Crystal & Space group & Case & Functional & Remark & Result \\
\hline
reaction Ti(N(CH3)2)2Cl* → Ti(N(CH3)2)2* + Cl* on Si-terminated C54-TiSi2(111) & - & - & rev-vdW-DF2 & this method puts whole depositions too far uphill & reaction energy relative to isolated adsorbed species, without coadsorbate interactions 0.46 eV \\
the gas-phase reaction SiCl2(PH3) → SiCl2 + PH3 & - & - & a collision-limit estimate on PBE0-D3(BJ) & not checked against measurements & maximum possible log10 k∞ at 200 °C, k∞ in s⁻¹ 11.6; maximum possible log10 k∞ at 300 °C, k∞ in s⁻¹ 12.5; maximum possible log10 k∞ at 400 °C, k∞ in s⁻¹ 13.1 \\
clean (110) surface of NiAl & - & C atom (bonded to 3 H and C; one of 3 alike) of intact adsorbed GaEt3, coverage = 1.08/nm2 & r²SCAN on r²SCAN+rVV10 geometries & at best metastable, as a reacted form is lower & Bader effective charge of carbon in the ground state -0.02 e; Bader charge on core-ionised C, counting the hole's positive charge -1.11 e; Bader electrons gained by the adsorbate upon core-hole creation (overestimates the charge transfer) 0.46; peak-to-peak variation of the initial-state carbon 1s shift among like atoms 0.23 eV \\
monoclinic HfO2 & P21/c & Re on Hf's site, net spin 1 μB at charge +2 and 2 μB at charge +1 & DD-r²SCAN & - & generalized coordinate change ΔQ, charge states +2/+1 2.10 amu^½ Å; largest single-atom relaxation between charge states +2 and +1 0.10 angstrom \\
an extra Zn atom in amorphous Si4O5N2 & - & Fermi level at mid-gap & DD-PBE0 on r²SCAN geometries & not checked against measurements; a learned potential made the glass; no lower charge was tried & lowest-energy charge state 0.00 e \\
gaseous SnHEt3 & - & name: triethylhydridotin & PBE0-D3(BJ)//ωB97X-D3(BJ) & not checked against measurements; the ion is at best metastable & EA_ad -0.63 eV; E(neutral) − E(anion) at the anion's equilibrium geometry 0.73 eV \\
Al & Fm3̄m, cubic & unsupported nanowire of diameter 0.95 nm with its axis along [111], made, 31-atom repeat unit & PBEsol on rescaled r²SCAN geometries & - & g(EF), electronic density of states per atom at the Fermi level 0.830 states/(eV atom) \\
a-Al₂O₃ with an OH site density of 7.2 sites/nm² & - & MoCl5 adsorbed on a full inhibitor layer of 1,2,4-triazole (bound by triazole + OH* → C2H2N3* + H2O; 2.7 per nm²), less one molecule per cell,, 1.11 nm² surface unit cell, gas-phase pressure of 10 Pa & transition-state theory on rev-vdW-DF2//r²SCAN+rVV10 & not checked against measurements; one patch of a glass that a learned potential made; the slab has a lower form; with estimated vibrations & base-10 logarithm of the equilibrium fractional coverage of the intact adsorbate at 400 °C, without reactions -2.4 \\